First-principles data

[transition-state theory on optB88-vdW//r2SCAN+rVV10] amorphous HfO₂ with 6.7 OH per 100 Å² of surface, reaction O-H* + HfCl4 → O-HfCl3* + HCl at a full inhibitor layer of phenylphosphonic acid (bound by PhPO3H2 + OH* → PC6H5O3* + H* + H2O; 3.3 per nm²), less one molecule per cell,, 1.19 nm² periodic slab, gas held at 10 Pa (remark: not checked against measurements; from a constrained structure, not a true saddle; one patch of a glass that a learned potential made; the true top may be higher; with estimated vibrations): log10 of the first-order rate constant for reaction of the adsorbed species, in s⁻¹, at 250 °C = 2.3